Computed values

When tetragonal Ba2SrMg (space group P4/mmm) is calculated with WC, the mean density of states in a window of roughly ±0.2 eV centred on E_F is 1.251 states/eV per atom and the average band velocity magnitude at E_F is 2.441 10⁵ m/s. When triclinic MgBi4O8 (space group P-1) ((001) in-plane biaxial strain of +2%) is calculated with PET-OMAD-S+D3(BJ) (machine-learned potential) (remark: without LO-TO splitting), the highest Γ-point phonon frequency is 528 cm^-1.